DFT results

* AlB2N2P (I-4m2): WC electron band mass 0.34 m₀
* rock-salt SrS (Fm-3m), +1.2% biaxial strain in the (001) plane: DFT (LDA) (remark: doubtful) electron band mass 0.40 m₀